Computed values

Cu2Sb-type MnAlGe, neutral germanium vacancy (V_Ge), Ge-rich limit
functional: r2SCAN meta-GGA
E_f (unrelaxed): 2.30 eV

La3PtAu2 (Immm)
functional: r2SCAN meta-GGA
electric field gradient Vzz at Pt: -6.68 ×10²¹ V/m²
platinum electric field gradient (EFG) asymmetry parameter: 0.28
electric field gradient Vzz at Au: -9.12 ×10²¹ V/m²
gold electric field gradient (EFG) asymmetry parameter: 0.72
magnitude of CQ(Au): 121 MHz
maximum gold nuclear quadrupole resonance (NQR) frequency: 65.4 MHz

V2Fe3Ge (P63/mmc)
functional: r²SCAN + spin-orbit coupling
anisotropy constant K: 0.55 MJ/m³
MCA energy: 0.053 meV per magnetic atom

NbFeRuIr (Pmmm), Ir-193 Moessbauer spectrometry
functional: r2SCAN meta-GGA
quadrupole splitting ΔEQ of Ir: 2.47 mm/s
electric field gradient Vzz at Ir: 15.8 ×10²¹ V/m²
iridium electric field gradient (EFG) asymmetry parameter: 0.33